- La6P3TeS2 (C2/m, no. 12): r²SCAN+rVV10 shear elastic modulus 43.2 GPa, elastic modulus (E) 109 GPa, Poisson's ratio ν 0.26, calculated density 5.55 g/cm^3, inverse volume compressibility 76.3 GPa, universal anisotropy factor A_U 1.4
- Al3Ni2Co (P4/mmm, no. 123): r²SCAN minimum Co–Al interatomic distance 2.46 Å, minimum Ni–Al interatomic distance 2.47 Å
- potassium metaborate (KBO2) (R-3c, no. 167): HSE calculated band-gap energy 5.98 eV
- Ti5Ni4In (P4/m): r²SCAN titanium 3d occupation number per atom 2.9, mean energy of the filled titanium 3d states measured from the Fermi level -1.91 eV, nickel 3d occupation number per atom 8.8, mean energy of the filled nickel 3d states measured from the Fermi level -2.52 eV, indium 5s occupation number per atom 1.2, mean energy of the filled indium 5s states measured from the Fermi level -6.48 eV
- AlCuNaF6 (C2/c, no. 15): r²SCAN+U atomic volume 11.9 Å³ per atom
- LaYZr2O7 (Imma): HSE calculated minimum direct energy gap 5.00 eV, bandgap calculated with spin–orbit coupling (SOC) 4.96 eV
- bismuth niobate (BiNbO4) (C2/c, no. 15): r²SCAN shifted to the HSE06 gap static refractive index n(0) 2.27, optical permittivity ε_opt 5.17, real refractive index (589 nm) 2.37, optical anisotropy Δn in the long-wavelength limit 0.367, refractive-index anisotropy at 589 nm 0.417, V_d 17
- Ti4PdS8 (C2/m, no. 12): r²SCAN volume-normalized absorption cross section of a small nanosphere in water (400–700 nm) 16 μm²/μm³, volume-normalized absorption cross section of a small nanosphere in water (700–1350 nm) 7.7 μm²/μm³
- Mn3VP4O16 (Pm, no. 6): r²SCAN+U minimum P–O interatomic distance 1.50 Å, minimum Mn–O interatomic distance 1.86 Å, minimum V–O interatomic distance 1.93 Å
- CaPbZn2F8 (I-4): r²SCAN shifted to the HSE06 gap direct absorption onset at α = 1 μm⁻¹ 6.56 eV, calculated onset energy in excess of the band gap E_g 0.01 eV, direct absorption onset at α = 10 μm⁻¹ 6.60 eV, coefficient of direct absorption for 589 nm light 0.00 per μm, limiting efficiency of a 0.5-micrometre-thick solar cell based on the direct absorption spectrum 0.0 %
- In4Pd2MgY (Amm2, no. 38): r²SCAN Re ε_r at 633 nm wavelength -4.1, imaginary part of the dielectric function at 633 nm 20
- WMo4 (C2/m): r²SCAN average W Bader charge -0.17 e, average Mo Bader charge 0.04 e
- Mo2Gd2C3 (C2/m, no. 12): r²SCAN Gd 5d projected DOS at the Fermi level (states/eV per Gd atom) 0.20, Gd 4f projected DOS at the Fermi level (states/eV per Gd atom) 0.022, Mo 4d projected DOS at the Fermi level (states/eV per Mo atom) 0.41, C 2p projected DOS at the Fermi level (states/eV per C atom) 0.087
- TiPd6Au (P4/mmm): r²SCAN resistivity–mean free path product along the worst axis 12.3 ×10⁻¹⁶ Ω m²
- V2Bi3NaO10 (P1, no. 1): r²SCAN single-crystal elastic constant C44 29.0 GPa, single-crystal elastic constant C55 27.1 GPa, single-crystal elastic constant C66 30.9 GPa, single-crystal elastic constant C14 -1.5 GPa, single-crystal elastic constant C15 -4.5 GPa, single-crystal elastic constant C16 -0.9 GPa
- In2RhRu (P4/mmm, no. 123): r²SCAN formation energy -0.29 eV atom⁻¹
- CeOBr2 (P63/mmc, no. 194): r²SCAN+rVV10 calculated band-gap energy 1.06 eV
- ZnPd6Ba2Ge (C2/m, no. 12): r²SCAN single-crystal elastic constant C44 29.7 GPa, single-crystal elastic constant C55 25.3 GPa, single-crystal elastic constant C66 35.9 GPa, single-crystal elastic constant C15 -3.9 GPa, single-crystal elastic constant C25 -14.6 GPa, single-crystal elastic constant C35 -4.9 GPa
- InNi4Mg3 (P4/mmm, no. 123): r²SCAN volume-normalized absorption cross section of a small nanosphere in water (400–700 nm) 23 μm²/μm³, volume-normalized absorption cross section of a small nanosphere in water (700–1350 nm) 6.3 μm²/μm³
- Ba3Ga2O6 (I4/mmm): r²SCAN band gap pressure coefficient 34.0 meV/GPa, calculated volumetric deformation potential of the energy gap -3.64 eV, calculated dE_g^dir/d ln V -3.79 eV, inverse volume compressibility 107 GPa
- C6H18FeHgN4S5Sb2 (P-1): r²SCAN+rVV10 net magnetization 0.00 Bohr magnetons per atom
- Ga2AgMgSc4 (R-3m, no. 166): r²SCAN mean ε2 over 800–2500 nm (interband only, no Drude term) 29
- BeRu2Ta (Fm-3m, no. 225): r²SCAN Ta 5d projected DOS at the Fermi level (states/eV per Ta atom) 0.36, Ru 4d projected DOS at the Fermi level (states/eV per Ru atom) 1.00
- La2SiC (P1): r²SCAN carbon 2p occupation number per atom 3.0, mean energy of the filled carbon 2p states measured from the Fermi level -4.42 eV
- YTe2 (P4/nmm): HSE bandgap calculated with spin–orbit coupling (SOC) 0.00 eV
- NaLi2PS4 (I-42m): HSE calculated band-gap energy 3.58 eV
- RhCaLi2F8 (Cmmm, no. 65): HSE maximum absolute local magnetic moment on Rh (atomic-sphere integration) 0.59 Bohr magnetons
- Y2CBr2 (R-3m, no. 166): r²SCAN+rVV10 average electron effective mass 0.57 m₀
- C12H8Ca2O6 (P21/c, no. 14): HSE calculated minimum direct energy gap 3.48 eV, bandgap calculated with spin–orbit coupling (SOC) 3.46 eV
- InMnF4 (P-1, no. 2): r²SCAN+U single-crystal elastic constant C44 33.0 GPa, single-crystal elastic constant C55 27.9 GPa, single-crystal elastic constant C66 35.6 GPa, single-crystal elastic constant C14 -11.0 GPa, single-crystal elastic constant C15 10.0 GPa, single-crystal elastic constant C16 22.2 GPa
- Ga6FeY2 (Fm-3m, no. 225): r²SCAN atomic volume 18.1 Å³ per atom
- Bi2CeCs2S6 (C2/m, no. 12): HSE calculated minimum direct energy gap 2.03 eV, bandgap calculated with spin–orbit coupling (SOC) 1.82 eV, calculated SOC-corrected minimum direct gap 1.85 eV